Computed values

Within AM05, MgAl2GeN4 (I-4) is found to have a ΔHf of -1.0 eV atom⁻¹.

Within r²SCAN+SOC, PdPtAgGa (I4/mmm) is found to have a ΔHf of -0.4 eV atom⁻¹.